Computed values

AgCuO [Cmme], -1% uniaxial strain along [001]; DFT-HSE06 (remark: doubtful: the step to a band edge, which was taken from another method's bands, may not hold here); computed energy band gap 1.58 eV
L12 Ni3Fe [Pm-3m]; EAM (force field); min. optical phonon freq. at Γ (imag. as negative) 283.8 1/cm
Fe$_3$Cr$_3$Ge$_2$ [P$\bar{6}$m2]; MACE-MPA-0 (machine-learned potential); formation energy per atom -0.01 eV atom⁻¹
NbTiPb$_2$O$_6$ [P4/mmm]; MACE-MPA-0 (machine-learned potential); atomic volume 13.3 Å^3/atom
WSeTe [P$\bar{6}$m2]; rev-vdW-DF2; atomic volume 22.9 Å^3/atom
In$_3$ScO$_6$ [R3], (0001)-plane biaxial strain: +0.8%; PBE0; computed energy band gap 4.14 eV
DyMn₆GaGe₅ [P-6m2]; DFT-PBE (remark: 4f levels left out); computed k-mesh bandgap (can be wider than the actual bandgap, values under 0.1 eV given as 0) 0.00 eV
VWS₄ [P-3m1]; DFT-PBEsol; electronic density of states near the Fermi level (within about 0.4 eV) 0.366 states/eV per atom; degree of spin polarisation around E$_F$ -6.65 %; max. atomic spin moment m$_s$ 0.292 Bohr magnetons
WTaS3Te, sheet; DFT-r2SCAN (remark: doubtful); WF 5.85 eV
GaIn$_2$Sb$_3$ [Imm2]; PBE+D3; atomic volume 33.7 Å^3/atom
SbNbCl$_8$ [C2/m], pressure: 2 GPa; DFT (LDA); computed energy band gap 0.00 eV
Sr$_2$TeCl$_2$ [Ibam]; GLLB-SC; electron band mass 0.54 mₑ